| formula | symmetry | functional | volume [A^3/atom] |
|---|---|---|---|
| MnCoS$_{4}$ | P2$_{1}$/c, monoclinic | DFT-r2SCAN | 16.7 |
| Ag$_{3}$LaSe$_{3}$ | R$\bar{3}$, rhombohedral | r2SCAN+rVV10 | 24.6 |
| Ni$_{4}$NbTi$_{4}$P$_{4}$ | I4/m, tetragonal | DFT-r2SCAN | 12.9 |
| PaNd$_{3}$K$_{3}$S$_{8}$ | R$\bar{3}$m, rhombohedral | r2SCAN+rVV10 | 29.1 |
| VTi$_{2}$C$_{2}$ | Cmcm, orthorhombic | DFT-r2SCAN | 10.7 |
| BiTlLi$_{2}$Cl$_{6}$ | R$\bar{3}$, rhombohedral | r2SCAN+rVV10 | 28.4 |
| Sn$_{4}$Pt$_{3}$PdCa$_{2}$ | P$\bar{4}$m2, tetragonal | DFT-r2SCAN | 22.3 |
| RhFe$_{2}$ | P4/mmm, tetragonal | DFT-r2SCAN | 12.8 |
| Pt$_{7}$Ce$_{2}$Si$_{4}$ | Pnma, orthorhombic | DFT-r2SCAN | 17.3 |
| Mo$_{3}$KSe$_{3}$ | P6$_{3}$/m, hexagonal | DFT-r2SCAN | 23.4 |
| Pd$_{9}$MgTe$_{2}$ | P4/mmm, tetragonal | DFT-r2SCAN | 16.2 |
| UAg$_{6}$F$_{12}$ | R$\bar{3}$, rhombohedral | DFT-r2SCAN | 16.3 |
| Au6Ga | R-3 | DFT-r2SCAN | 17.4 |
| Ni4TbSi | Cmmm, #65 | DFT-r2SCAN | 13.3 |
| VLa$_{2}$N$_{3}$ | C2/c, monoclinic | DFT-r2SCAN | 15.2 |
| SnCdAg$_{2}$Se$_{4}$ | Pm, monoclinic | r2SCAN+rVV10 | 27.7 |
| LaCo9Si4 | I4/mcm | DFT-r2SCAN | 12.4 |
| Na$_{4}$Se$_{3}$S | P3m1, trigonal | DFT-r2SCAN | 24.4 |
| Ni$_{2}$Co$_{5}$Fe | I4/mmm, tetragonal | DFT-r2SCAN | 10.8 |
| KFr$_{4}$Cl$_{5}$ | Immm, orthorhombic | r2SCAN+rVV10 | 41.2 |
| Sr8CuGa2 | C2/m | DFT-r2SCAN | 38.2 |
| Rb2Ga4O7 | P-31m | DFT-r2SCAN | 12.3 |
| Sr2Pt2Sn | C2/c | DFT-r2SCAN | 25.1 |
| Bi2TeSI2 | Pm | r2SCAN+rVV10 | 36.7 |
| Tl3CeBr2Cl6 | P2/m | r2SCAN+rVV10 | 33.4 |
| ZnRh$_{4}$Y$_{5}$ | P4/mmm, tetragonal | DFT-r2SCAN | 20.4 |
| In$_{3}$Ca$_{4}$Si | Pmm2, orthorhombic | DFT-r2SCAN | 29.1 |
| FrMn(HSO4)(SO4)·2H2O | P1 | r2SCAN+U | 12.8 |
| GdPSe2S2 | P-1 | r2SCAN+rVV10 | 25.2 |
| anti-Th3P4-type Gd$_{4}$Sb$_{3}$ | - | r2SCAN+rVV10 | 28.4 |
| Zn$_{3}$NaRbO$_{4}$ | Cm, monoclinic | DFT-r2SCAN | 13.7 |
| CsMn2V2O7Cl | Pma2 | r2SCAN+U | 16.9 |